With PBE+D3(BJ), we obtain for a 2D sheet of SnZrSe4 (P2/m, #10) (layer number N = 1) an electron work function of 5.82 eV.
With PBE+D3(BJ), we obtain for a 2D sheet of ordered W0.5Mo0.5Te2 (Pmn2_1, #31) (2-layer) (remark: doubtful: the result may have an error that comes from the set-up or the analysis) an electron work function of 4.40 eV.
Calculations on the (100) surface of CaBe2Ge2 (P4/nmm) (6.1 Å film) with DFT (LDA) yield an electron work function of 4.22 eV.
Calculations on Al2CaSi2 (11-20) (P-3m1, #164) (film thickness 6.2 Å) with PBE+D4 yield an electron work function of 4.16 eV.
Calculations on the (110) surface of W4Mo (C2/m) (4.2 Å film) with optB88-vdW yield an electron work function of 4.66 eV.
With PBE+D3(BJ), we obtain for the (111) surface of L12 AuCu3 (Pm-3m) (10.9 Å film) an electron work function of 4.85 eV.
With DFT-r2SCAN, we obtain for InCuAg2 (11-20) (P3m1, #156) (film thickness 6.0 Å) an electron work function of 4.31 eV.
Calculations on PdPTe (010) (Cm, #8) (film thickness 3.6 Å) with DFT-PBEsol yield an electron work function of 4.66 eV.
With WC, we obtain for PtMgO2 (11-20) (R-3m, #166) (film thickness 8.9 Å) an electron work function of 4.32 eV.
Calculations on ZrN (10-10) (P6_3/mmc, #194) (film thickness 8.2 Å) with DFT-PBE yield an electron work function of 3.31 eV. Measurements on ZrN (Fm-3m) find a work function of 3.9 eV.
With DFT-PBEsol, we obtain for Al5Ag2Ni (110) (Pmm2, #25) (film thickness 9.3 Å) an electron work function of 4.27 eV.
With PBE+D3(BJ), we obtain for Sn3Si2CGe4 (100) (Imm2, #44) (film thickness 6.0 Å) an electron work function of 4.41 eV.
Calculations on a 2D sheet of NbO2 (P6_3/mmc, #194) (3-layer) with PBE+D3(BJ) yield an electron work function of 7.08 eV.
With DFT-PBEsol, we obtain for NbP (110) (I4_1md, #109) (film thickness 5.9 Å) an electron work function of 3.87 eV.
With DFT-PBE, we obtain for the (110) surface of Ti2MnCo (P4/mmm) (8.4 Å film) an electron work function of 4.32 eV.
With DFT-r2SCAN, we obtain for Cu2NbTi (100) (P2/m, #10) (film thickness 9.6 Å) an electron work function of 3.77 eV.